Computed values

CoGa/InP(001) / r2SCAN meta-GGA / interface energy E$_{int}$ 0.84 J/m²
I4/m Ga2Te5(100) on I4/mmm La2O2Te(101) / r2SCAN+rVV10 / interfacial work of separation 0.34 J/m² / shortest nearest-neighbour distance across the interface 3.35 Å / interfacial dipole 1.62 eV
Pnma SrGd2O4(001) on Fd-3m C(110) / r2SCAN+rVV10 with HSE06 band edges (remark: 4f levels left out) / valence band offset ΔE$_v$ (positive if lower in C) -0.62 eV / conduction band offset ΔE$_c$ (positive if lower in C) -0.84 eV
Hf$_3$Ge(100) grown on WO$_3$(001) / r2SCAN+rVV10 (remark: this method failed a lab check: work of separation) / interfacial work of separation 3.77 J/m²
I-42d CdGeAs2(101) on P63/m Si3N4(11-20) / r2SCAN+rVV10 / interfacial work of separation 2.08 J/m² / shortest nearest-neighbour distance across the interface 1.87 Å / interfacial dipole -0.79 eV
BaMoO$_4$(101) covered by PbZrO$_3$(011) / r2SCAN+rVV10 with HSE06 band edges / valence band offset ΔE$_v$ (positive if lower in BaMoO$_4$) 1.44 eV / conduction band offset ΔE$_c$ (positive if lower in BaMoO$_4$) -0.55 eV
Zn(0001) on TaSi2(0001) (C40 structure) / r2SCAN+rVV10 / interfacial work of separation 2.26 J/m² / effective work of adhesion min(W$_{sep}$, 2γ_metal) 1.15 J/m² / contact angle 0 degrees / interface distance d$_{int}$ 2.09 Å
F-43m GaSb(100) on P-3m1 SnS2(0001) / r2SCAN+rVV10 with HSE06 band edges / valence band offset ΔE$_v$ (positive if lower in SnS$_2$) 2.24 eV / conduction band offset ΔE$_c$ (positive if lower in SnS$_2$) 0.57 eV
NiSb$_2$(010) grown on C-type Pr$_2$O$_3$(110) / r2SCAN+rVV10 / shortest nearest-neighbour distance across the interface 1.99 Å / interfacial dipole 1.64 eV
LaInO$_3$(100) covered by AgI(110) / r2SCAN+rVV10 with HSE06 band edges / valence band offset ΔE$_v$ (positive if lower in LaInO$_3$) 1.43 eV / conduction band offset ΔE$_c$ (positive if lower in LaInO$_3$) -0.65 eV
LaGaO$_3$/BaTiO$_3$ heterojunction grown on SrTiO$_3$(001) / a dielectric-dependent hybrid with spin–orbit coupling (remark: this method failed a lab check: barrier for electrons) / conduction band offset ΔE$_c$ (positive if lower in LaGaO$_3$) -2.249 eV
YH$_2$/Ge(001) / r2SCAN with HSE06 band edges (remark: this method failed its lab check) / n-type Schottky barrier height 0.27 eV / p-type Schottky barrier height 0.38 eV
Sb substituting for Si at the Al(001)/Si(001) interface, 1.69×10¹⁴ atoms/cm² / HSE06 hybrid DFT (remark: the contact is strongly strained; the reference site may not be converged; a lone dopant may differ; an idealized interface; the same calculation in r2SCAN failed its lab check) / E$_{seg}$ (from bulk Si) -1.37 eV
Os$_3$Y electrode on amorphous HfO$_2$ / r2SCAN meta-GGA (remark: a learned potential made the glass; this method failed a lab check: effective work function on HfO₂) / effective work function (EWF) 3.605 eV
InAs/MgTe$_{0.1875}$Se$_{0.8125}$ heterojunction grown on InAs(110) / HSE06 with spin–orbit coupling (remark: this method failed a lab check: barrier for electrons) / conduction band offset ΔE$_c$ (positive if lower in InAs) 1.296 eV
Ti$_2$CCl$_2$/MoS$_2$ monolayer junction / r2SCAN+rVV10 with HSE06 band edges (remark: this method failed a lab check: a barrier's change between two contacts, against spectra) / n-type Schottky barrier height 0.562 eV / p-type Schottky barrier height 1.515 eV
NiTe$_2$(0001) grown on SrNbO$_3$(010) / r2SCAN+rVV10 / interfacial work of separation 1.34 J/m² / shortest nearest-neighbour distance across the interface 3.23 Å / Φ(NiTe$_2$) − Φ(SrNbO$_3$) 2.43 eV
Pt(111)/Si-terminated Ti$_3$SiC$_2$(0001) interface / r2SCAN+rVV10 / interface distance d$_{int}$ 1.69 Å
Zr$_5$Te$_4$(110) grown on Ir(100) / r2SCAN+rVV10 / interfacial work of separation 2.87 J/m² / shortest nearest-neighbour distance across the interface 2.56 Å / Φ(Zr$_5$Te$_4$) − Φ(Ir) -2.08 eV
substitutional Y on the Ti site at the TiSi(111)/Si(001) interface, 1.12×10¹⁴ atoms/cm² / r2SCAN meta-GGA (remark: an idealized interface; this method failed its lab check) / E(interstitial in Si interior) − E(main interface site) 4.80 eV / site energy when replacing titanium in the second atomic layer of TiSi, with the main interface site taken as zero 0.00 eV / site energy for Ti-site substitution in the third atomic plane of TiSi (referenced to the main interfacial site) 0.97 eV / E$_{rel}$ (Ti site, TiSi interior, main interface site = 0) 1.52 eV
TaV$_2$/CdTe(001) / r2SCAN with HSE06 band edges (remark: this method failed its lab check) / n-type Schottky barrier height 0.49 eV / p-type Schottky barrier height 0.75 eV
Pca21 ZrO2(110) on F-43m InAs(110) / r2SCAN+rVV10 with HSE06 band edges / valence band offset ΔE$_v$ (positive if lower in InAs) -3.44 eV / conduction band offset ΔE$_c$ (positive if lower in InAs) 1.77 eV
Nb$_3$B$_4$(001) grown on MgF$_2$(110) / r2SCAN+rVV10 (remark: this method failed a lab check: work of separation) / interfacial work of separation 1.11 J/m²
YC$_2$/diamond(111) / r2SCAN meta-GGA / interface energy E$_{int}$ 3.07 J/m²
Sr0.5Pb0.5HfO3/KNbO3 on Sr0.5Pb0.5HfO3(001) / a dielectric-dependent hybrid with spin–orbit coupling / valence band offset ΔE$_v$ (positive if lower in KNbO$_3$) 0.467 eV / computed E$_g$(Sr$_{0.5}$Pb$_{0.5}$HfO$_3$) 4.271 eV / computed E$_g$(KNbO$_3$) 2.697 eV
Nb(110)/polar orthorhombic hafnia-structured ZrO$_2$(110) interface / r2SCAN+rVV10 / interface distance d$_{int}$ 1.51 Å
Sc(0001)/Zr-terminated ZrB$_2$(0001) interface / r2SCAN+rVV10 / interfacial work of separation 3.42 J/m² / effective work of adhesion min(W$_{sep}$, 2γ_metal) 3.00 J/m² / contact angle 0 degrees / interface distance d$_{int}$ 2.83 Å
BiS$_2$(10$\bar{1}$) covered by ZnSb(010) / r2SCAN+rVV10 with HSE06 band edges / valence band offset ΔE$_v$ (positive if lower in BiS$_2$) 0.64 eV
Fm-3m ZrO2(111) on Fm-3m Rb2SnCl6(111) / r2SCAN+rVV10 / interfacial work of separation 0.35 J/m² / shortest nearest-neighbour distance across the interface 3.28 Å / interfacial dipole 0.73 eV
Y(0001)/B-terminated Mo$_2$B(001) interface / r2SCAN+rVV10 / interfacial work of separation 3.56 J/m² / effective work of adhesion min(W$_{sep}$, 2γ_metal) 2.42 J/m² / contact angle 0 degrees / interface distance d$_{int}$ 1.81 Å
InP/In0.625Ga0.375As on GaAs0.1875Sb0.8125(001) / HSE06 with spin–orbit coupling / conduction band offset ΔE$_c$ (positive if lower in InP) -0.419 eV / valence band offset ΔE$_v$ (positive if lower in In$_{0.625}$Ga$_{0.375}$As) -0.367 eV / computed E$_g$(InP) 1.127 eV / computed E$_g$(In$_{0.625}$Ga$_{0.375}$As) 0.342 eV
VRh$_3$/6H-SiC(000$\bar{1}$) / r2SCAN with HSE06 band edges (remark: this method failed its lab check) / n-type Schottky barrier height 1.86 eV / p-type Schottky barrier height 1.05 eV